CaBeBr4 in Cmcm by rev-vdW-DF2 → formation energy -1.52 eV/atom
Y2B3H in No. 63 by r²SCAN → formation energy -0.61 eV/atom
cesium thallium hydride CsTlH in No. 166 by r²SCAN → formation energy -0.19 eV/atom
HgAs2O6 in No. 162 by r²SCAN → formation energy -1.14 eV/atom
ordered W0.5Mo0.5O3 in No. 7 by r2SCAN+rVV10 → formation energy -2.20 eV/atom
tin telluride SnTe2 in No. 156 by r²SCAN → formation energy -0.14 eV/atom
HfGeTe4 in No. 12 by r2SCAN+rVV10 → formation energy -0.45 eV/atom
lithium zinc iodide LiZnI5 in No. 8 by r²SCAN → formation energy -0.65 eV/atom
AlICl4 in C2/c by r2SCAN+D4 → formation energy -1.25 eV/atom
strontium zinc germanide SrZnGe in No. 194 by r²SCAN → formation energy -0.63 eV/atom
Mg3Ga in Pm-3m by r²SCAN → formation energy -0.08 eV/atom
scandium zirconium gallium nitride ScZrGaN in No. 186 by r²SCAN → formation energy -1.33 eV/atom
sodium nitride NaN3 in No. 191 by r²SCAN → formation energy -0.10 eV/atom; vs experimental value: NaN3 (R-3m): formation enthalpy = 21.7 kJ/mol (298.15 K)
Hf2BBi in R-3m by r2SCAN+rVV10 → formation energy -0.54 eV/atom
protactinium nickel hydride PaNi5H in No. 216 by r²SCAN → formation energy -0.24 eV/atom
Nb2CO7 in No. 38 by r²SCAN → formation energy -2.33 eV/atom
RbBeB3N4 in Pmm2 by r²SCAN → formation energy -1.24 eV/atom
chalcopyrite AlLiTe2 by r²SCAN → formation energy -0.86 eV/atom
scandium chromium oxide Sc2Cr3O12 in No. 60 by r²SCAN → formation energy -2.39 eV/atom
cesium gold antimonide Cs3Au3Sb2 in No. 166 by r2SCAN+rVV10 → formation energy -0.55 eV/atom
In3AlSe5S in Pm by r²SCAN → formation energy -0.77 eV/atom
hexagonal PdTe by GGA-PBE → formation energy -0.35 eV/atom; vs experimental value: formation enthalpy = -39 kJ/mol (298 K)
calcium palladium hydride Ca3Pd2H7 in No. 71 by r2SCAN+rVV10 → formation energy -0.59 eV/atom
ScTaTcIr in Pmma by r²SCAN → formation energy -0.79 eV/atom